crystal & space group & system & theory & remark & isotropic ²⁹Si hyperfine coupling a [MHz] & axial ²⁹Si hyperfine coupling b (A∥ = a + 2b) [MHz] \\
\hline
β-trisilicon tetranitride & - & C in an interstitial position, charge +1, spin 1/2, about C1 symmetry, nucleus: Si with 4 N at 1.71 to 1.91 Å, 2.76 Å from the atom with the most spin & r2SCAN on HSE06 geometries & the isotropic part lacks core polarization & -61.1 & -3.98 \\
elemental silicon & - & substitutional Au dopant adjacent to a substitutional Al dopant, charge -1, spin 1/2, about Cs symmetry, nucleus: Si with 4 Si at 2.32 to 2.36 Å, 4.7 Å from the atom with the most spin, mean of 2 alike & HSE06 & the isotropic part lacks core polarization & -12.4 & -2.57 \\
zinc-blende SiGe & F-43m & vacancy of Si, an ordered alloy, charge +1, spin 1/2, about C3v symmetry, nucleus: Si with 4 Ge at 2.40 to 2.41 Å, 6.11 Å from the atom with the most spin, mean of 3 alike & r2SCAN on HSE06 geometries & sensitive to the k-mesh; the isotropic part lacks core polarization & -12.9 & -2.28 \\
4H-carborundum & - & Si vacancy defect adjacent to an O-for-C substitution, 4H polytype, charge +1, spin 3/2, on the hexagonal site of C and the quasi-cubic site of Si, about Cs symmetry, nucleus: Si with 4 C at 1.85 to 1.89 Å, 1.85 Å from the atom with the most spin, mean of 4 alike & PBEsol on HSE06 geometries & a state with opposed spins is lower; not HSE06's ground state; the isotropic part lacks core polarization & 8.02 & 0.17 \\
sinoite (disilicon dinitride oxide) & - & H in an interstitial position adjacent to an O-on-N antisite, charge -1, spin 1/2, about C1 symmetry, nucleus: Si with 1 O at 1.63 Å and 3 N at 1.73 Å, 4.99 Å from the atom with the most spin & r2SCAN on HSE06 geometries & this charge is never the stable one; the isotropic part lacks core polarization & -26.7 & -1.44 \\
α-quartz SiO2 & P3221 & vanadium (V, which isn't a vacancy) on Si's site, charge -1, spin 1, about C2 symmetry, nucleus: Si with 4 O at 1.58 to 1.63 Å, 3.16 Å from the atom with the most spin, mean of 2 alike, the higher in isotropic coupling's size of 2 such & r2SCAN on HSE06 geometries & the isotropic part lacks core polarization & -7.56 & -0.78 \\